Calculations on Y-site vanadium in cubic yttrium oxide (space group Ia$\bar{3}$, #206) (charge -1, spin 3/2, on the Y site with 6 O at a mean 2.28 Å, about S6 symmetry, nucleus: Y with 6 O at 2.23 to 2.33 Å, 3.45 Å from the atom with the most spin, mean of 6 alike) with DD-PBE0 on HSE06 geometries (remark: hardly checked against measurements for such a metal; the isotropic part lacks core polarization) yield a ⁸⁹Y Fermi contact coupling a$_{iso}$ of -0.73 MHz and a ⁸⁹Y dipolar hyperfine coupling constant T (A∥ = A$_{iso}$ + 2T) of -0.09 MHz.